{"compound": "HZO (HfZrO4)", "space_group": "P-1", "system": "cerium dopant on a zirconium site, atomically ordered alloy", "method": "DD-RSH-CAM", "remark": "this charge state isn't settled", "distance between Ce and its nearest neighbor O in the +2 charge state [Å]": 2.12, "off-center displacement of Ce (charge state +2) [Å]": 0.22}